First-principles data

formula	case	theory	remark	result
Al(C2H5)3 on Al/Ni-terminated NiAl(110) with 2.1 preadsorbed CH2CHCH2 per nm²	0.94 nm² cell	RPBE//rev-vdW-DF2	the same calculation in rev-vdW-DF2 missed its lab check on clean surfaces	adsorbate binding energy (negative = attractive) 0.55 eV; E_ads − E_ads(clean surface), positive if weaker 0.39 eV
surface-bound SiI3CH2CHCH2 on silicon-terminated CoSi2(111)	-	r²SCAN+rVV10//rev-vdW-DF2	the same calculation in rev-vdW-DF2 missed its lab check	adsorbate binding energy (negative = attractive) -1.24 eV; formation energy relative to CH4(g), SiH4(g), HI(g) and H2(g) -0.17 eV
CH3OH* on Ir(111) at an EtCp precoverage of 1.9 nm⁻²	1.61 nm² cell	rev-vdW-DF2	this method missed its lab check on clean surfaces	adsorbate binding energy (negative = attractive) -0.58 eV
RuCp2 adsorbed on TiN(111), with a full layer of NH in the places of the next N	coverage 1.08 per nm², intact	vdW-DF2	not checked against measurements; an idealized termination	electronic adsorption energy ΔE_ads, exothermic negative -0.52 eV
2,2,6,6-tetramethyl-3,5-heptanedione (enol) adsorbed on amorphous Si3N4 with 4.3 NH2 and 4.3 NH per nm²	coverage 0.43 per nm², intact	r²SCAN+rVV10	not checked against measurements; one small patch, and a learned potential made the glass; the surface is metastable, as it has a lower form; at best metastable, as a reacted form is lower in r2SCAN+rVV10	electronic adsorption energy ΔE_ads, exothermic negative -0.86 eV
ZrCl4 adsorbed on α-cristobalite SiO2(101) with 4.9 F per nm²	coverage 0.61 per nm², intact	HSE06-D3//r²SCAN+rVV10	not checked against measurements	electronic adsorption energy ΔE_ads, exothermic negative -0.53 eV
MeSO3H adsorbed on amorphous HfO2 with 6.7 OH per nm²	coverage 0.84 per nm², intact	ωB97M-V//r²SCAN+rVV10	not checked against measurements; one small patch, and a learned potential made the glass; at best metastable, as a reacted form is lower in r2SCAN+rVV10	electronic adsorption energy ΔE_ads, exothermic negative -1.17 eV
SiF4 adsorbed on hydroxylated α-Al2O3(0001), with 15.3 bridging OH per nm²	coverage 0.73 per nm², intact	r²SCAN+rVV10	not checked against measurements; a bond of the surface opens	electronic adsorption energy ΔE_ads, exothermic negative -0.79 eV
CO* on O-precovered Rh(111), 7.9 O nm⁻²	1.01 nm² cell	optB88-vdW//rev-vdW-DF2	the same calculation in rev-vdW-DF2 missed its lab check on clean surfaces; the layer rearranges into a higher form than its reference, and a lower one may exist; the search may have missed a lower arrangement of the layer	adsorbate binding energy (negative = attractive) -1.34 eV; E_ads − E_ads(clean surface), positive if weaker 0.66 eV
SiH3 adsorbed on bare Co(0001)	coverage 1.19 per nm², intact	rev-vdW-DF2	the same calculation in r2SCAN+rVV10 missed its lab check	electronic adsorption energy ΔE_ads, exothermic negative -3.31 eV
SiPh(OMe)3 adsorbed on bare Cu(111)	coverage 0.67 per nm², intact	rev-vdW-DF2	the same calculation in r2SCAN+rVV10 missed its lab check	electronic adsorption energy ΔE_ads, exothermic negative -1.06 eV
Al(N(CH3)2)(C2H5)2/Al3Sc(111) (Al/Sc-terminated)	-	RPBE//rev-vdW-DF2	the same calculation in rev-vdW-DF2 missed its lab check	adsorbate binding energy (negative = attractive) -0.30 eV; energy of formation from Al(s), CH4(g), NH3(g) and H2(g) 5.03 eV
COS on clean C54-TiSi2(001)	coverage 0.64 per nm², intact	optB88-vdW	not checked against measurements; partly dissociated, with a bond stretched by over 18%; the thin slab distorts; the surface is metastable, as it has a lower form	electronic adsorption energy ΔE_ads, exothermic negative -2.39 eV
HfCl4 adsorbed on the clean, buckled-dimer Ge(100)-p(2×2) surface	coverage 0.78 per nm², intact	HSE06-D3//r²SCAN+rVV10	the same calculation in r2SCAN+rVV10 missed its lab check	electronic adsorption energy ΔE_ads, exothermic negative -1.40 eV
CF4/MgO(100), clean surface	coverage 0.71 per nm², intact	r²SCAN+rVV10	not checked against measurements	electronic adsorption energy ΔE_ads, exothermic negative -0.28 eV
Hf(NMe2)4 adsorbed on a free monolayer of MoS2	coverage 0.72 per nm², intact	r²SCAN+rVV10	not checked against measurements	electronic adsorption energy ΔE_ads, exothermic negative -0.74 eV
surface-bound C2H2 on silicon-terminated NbSi2(10-12)	-	RPBE//rev-vdW-DF2	the same calculation in rev-vdW-DF2 missed its lab check	adsorbate binding energy (negative = attractive) -2.07 eV; formation energy relative to CH4(g) and H2(g) 2.46 eV
CH2C(OH)CHCO adsorbed on the Ni(111) surface	-	RPBE//rev-vdW-DF2	the same calculation in rev-vdW-DF2 missed its lab check	adsorbate binding energy (negative = attractive) -0.75 eV; formation energy E_f with respect to gaseous CH4, H2O and H2 6.76 eV
CO adsorbed on Mo/N-terminated β-Mo2N(001)	-	rev-vdW-DF2	this method missed its lab check	adsorbate binding energy (negative = attractive) -2.04 eV; formation energy E_f with respect to gaseous CH4, H2O and H2 0.72 eV
NHNH adsorbed on the W(110) surface	-	optB88-vdW//rev-vdW-DF2	the same calculation in rev-vdW-DF2 missed its lab check	adsorbate binding energy (negative = attractive) -3.80 eV; formation energy relative to NH3(g) and H2(g) -0.63 eV
NH3 on the mono-H-terminated diamond(100)-(2×1) surface, one H per dimer atom	coverage 0.99 per nm², intact	HSE06-D3//r²SCAN+rVV10	not checked against measurements	electronic adsorption energy ΔE_ads, exothermic negative -0.14 eV
O3 adsorbed on the clean anatase TiO2(101) surface	coverage 0.86 per nm², intact	RPBE-D3//r²SCAN+rVV10	-	electronic adsorption energy ΔE_ads, exothermic negative -0.28 eV
CH3NH2 adsorption on Si-terminated MnP-type RhSi(011), axes ordered b < a < c	-	optB88-vdW//rev-vdW-DF2	the same calculation in rev-vdW-DF2 missed its lab check	adsorbate binding energy (negative = attractive) -1.45 eV; formation energy E_f with respect to gaseous CH4, NH3 and H2 -0.42 eV
CH3 adsorbed on Mo(110) precovered with 7.1 CH3 per nm²	1.12 nm² cell	RPBE//rev-vdW-DF2	the same calculation in rev-vdW-DF2 missed its lab check on clean surfaces	adsorbate binding energy (negative = attractive) -1.05 eV; E_ads − E_ads(clean surface), positive if weaker 0.99 eV